When Al₃NP₂ [P3m1] is calculated with DFT-r2SCAN, the volume is 16.8 Å³/atom.